Computed values

the [Ag(C5H7O2)(H2O)] species in an aqueous medium (linear, singlet, ligand bound by 1 C; ligand, in any protonation state: acetylacetonate) was studied in B3LYP-D4/C-PCM with no outer waters, where its Ag–ligand bond length (C donor) equals 2.187 angstrom and its d(Ag–OH2) equals 2.212 angstrom.
Within B3LYP-D4/C-PCM with no outer waters, the Ag(CN)4³⁻ ion in water solution (tetrahedral, singlet, ligand bound by 4 C; ligand, in any protonation state: cyanide) is found to have an Ag–ligand bond length (C donor) of 2.259 angstrom.